DFT results

compound, space group, theory, wavenumber of the lowest-lying optical phonon at the Brillouin zone centre (negative if imaginary) [cm⁻¹]
Cs2PdTe2, Immm, PET-OMAD-S (machine-learned potential), 42.33